At the DFT-PBE level, ordered Ta0.5Nb0.5N [P-6m2] (under biaxial strain of -1% in the (0001) plane) shows an a-axis lattice constant of 2.943 Å, a c-axis length of 5.621 Å, a density of 11.89 g/cc, an average nearest-neighbor distance of 2.205 Å, a d_min(Ta–first shell) of 2.204 Å and a longest Ta bond length in the first coordination shell of 2.204 Å.
According to SevenNet-0+D3(BJ) (machine-learned potential), CdHfO3 (cadmium hafnium oxide) [R3c] has a cell volume per atom of 12.9 Å³ per atom.
According to PET-OMat-S (machine-learned potential), intermetallic TiNiAl2 [Fm-3m] has a cell volume per atom of 14.1 Å³ per atom.
At the DFT-PBE level, intermetallic W2CoGa [Fm-3m] shows a spin polarization near the Fermi level of -48.14 %.